DFT results

[ZrCl(OH)$_2$(H$_2$O)$_3$]⁺(aq), distorted coordination octahedron, total spin 0 by B3LYP-D4/C-PCM with no outer waters => Zr-Cl distance 2.471 Å, shortest bond distance r(Zr–OH) 1.945 Å, longest Zr–O(hydroxide) bond length 1.953 Å, shortest Zr–O$_w$ bond distance 2.262 Å, maximum Zr–O distance to coordinated water 2.295 Å